First-principles data

With r²SCAN+U+rVV10 shifted to the HSE06 gap, we obtain for GdCrBr6 (No. 5) a threshold energy for direct absorption of 1 per micrometer of 3.31 eV, a computed absorption onset energy minus bandgap of 0.28 eV, a threshold energy for direct absorption of 10 per micrometer of 3.47 eV, a linear absorption coefficient (direct transitions, 589 nm) of 0.00 per μm and an ideal solar cell efficiency for a 0.5 μm thick absorber with direct absorption only of 2.0 %.

With r²SCAN+rVV10 shifted to the HSE06 gap, we obtain for RbAgPuCl5 (No. 15) a threshold energy for direct absorption of 1 per micrometer of 3.54 eV, a computed absorption onset energy minus bandgap of 0.04 eV, a threshold energy for direct absorption of 10 per micrometer of 5.90 eV, a linear absorption coefficient (direct transitions, 589 nm) of 0.00 per μm and an ideal solar cell efficiency for a 0.5 μm thick absorber with direct absorption only of 0.8 %.

With r²SCAN+rVV10 shifted to the HSE06 gap, we obtain for Hf(H2PO4)(PO4)·2H2O (No. 4) a threshold energy for direct absorption of 1 per micrometer of 7.45 eV, a computed absorption onset energy minus bandgap of 0.13 eV, a threshold energy for direct absorption of 10 per micrometer of 7.60 eV, a linear absorption coefficient (direct transitions, 589 nm) of 0.00 per μm and an ideal solar cell efficiency for a 0.5 μm thick absorber with direct absorption only of 0.0 %.

Calculations on Ba3Ga2TiO8 (No. 164) with r²SCAN shifted to the HSE06 gap yield a threshold energy for direct absorption of 1 per micrometer of 4.50 eV, a computed absorption onset energy minus bandgap of 0.22 eV, a threshold energy for direct absorption of 10 per micrometer of 5.01 eV, a linear absorption coefficient (direct transitions, 589 nm) of 0.00 per μm and an ideal solar cell efficiency for a 0.5 μm thick absorber with direct absorption only of 0.0 %.

With r²SCAN shifted to the HSE06 gap + spin-orbit coupling, we obtain for Sr2CaPbBr8 (No. 10) a threshold energy for direct absorption of 1 per micrometer of 3.92 eV, a computed absorption onset energy minus bandgap of 0.09 eV, a threshold energy for direct absorption of 10 per micrometer of 4.04 eV, a linear absorption coefficient (direct transitions, 589 nm) of 0.00 per μm and an ideal solar cell efficiency for a 0.5 μm thick absorber with direct absorption only of 0.1 %.

With r²SCAN shifted to the HSE06 gap, we obtain for Gd3OSF5 (No. 6) a threshold energy for direct absorption of 1 per micrometer of 4.72 eV, a computed absorption onset energy minus bandgap of 0.03 eV, a threshold energy for direct absorption of 10 per micrometer of 5.17 eV, a linear absorption coefficient (direct transitions, 589 nm) of 0.00 per μm and an ideal solar cell efficiency for a 0.5 μm thick absorber with direct absorption only of 0.0 %.

Calculations on Se2Cl2 (No. 14) with r²SCAN+rVV10 shifted to the HSE06 gap yield a threshold energy for direct absorption of 1 per micrometer of 3.12 eV, a computed absorption onset energy minus bandgap of 0.07 eV, a threshold energy for direct absorption of 10 per micrometer of 3.36 eV, a linear absorption coefficient (direct transitions, 589 nm) of 0.00 per μm and an ideal solar cell efficiency for a 0.5 μm thick absorber with direct absorption only of 3.2 %.

Calculations on C18H12ClCu2N4O2 (Ama2) with r²SCAN+rVV10 shifted to the HSE06 gap yield a threshold energy for direct absorption of 1 per micrometer of 2.91 eV, a computed absorption onset energy minus bandgap of 0.19 eV, a threshold energy for direct absorption of 10 per micrometer of 3.93 eV, a linear absorption coefficient (direct transitions, 589 nm) of 0.00 per μm and an ideal solar cell efficiency for a 0.5 μm thick absorber with direct absorption only of 4.0 %.

Calculations on Rb2LiIrCl6 (No. 164) with r²SCAN+rVV10 shifted to the HSE06 gap yield a threshold energy for direct absorption of 1 per micrometer of 3.76 eV, a computed absorption onset energy minus bandgap of 0.31 eV, a threshold energy for direct absorption of 10 per micrometer of 5.49 eV, a linear absorption coefficient (direct transitions, 589 nm) of 0.00 per μm and an ideal solar cell efficiency for a 0.5 μm thick absorber with direct absorption only of 0.5 %.

With r²SCAN+rVV10 shifted to the HSE06 gap, we obtain for C4H8ClN3O (No. 14) a threshold energy for direct absorption of 1 per micrometer of 5.46 eV, a computed absorption onset energy minus bandgap of 0.05 eV, a threshold energy for direct absorption of 10 per micrometer of 5.67 eV, a linear absorption coefficient (direct transitions, 589 nm) of 0.00 per μm and an ideal solar cell efficiency for a 0.5 μm thick absorber with direct absorption only of 0.0 %.

Calculations on TlAgPb2Cl6 (No. 146) with r²SCAN shifted to the HSE06 gap + spin-orbit coupling yield a threshold energy for direct absorption of 1 per micrometer of 3.28 eV, a computed absorption onset energy minus bandgap of 0.13 eV, a threshold energy for direct absorption of 10 per micrometer of 3.72 eV, a linear absorption coefficient (direct transitions, 589 nm) of 0.00 per μm and an ideal solar cell efficiency for a 0.5 μm thick absorber with direct absorption only of 2.2 %.

With r²SCAN shifted to the HSE06 gap, we obtain for NaRh(CO3)2 (R-3) a threshold energy for direct absorption of 1 per micrometer of 3.98 eV, a computed absorption onset energy minus bandgap of 0.07 eV, a threshold energy for direct absorption of 10 per micrometer of 4.25 eV, a linear absorption coefficient (direct transitions, 589 nm) of 0.00 per μm and an ideal solar cell efficiency for a 0.5 μm thick absorber with direct absorption only of 0.0 %.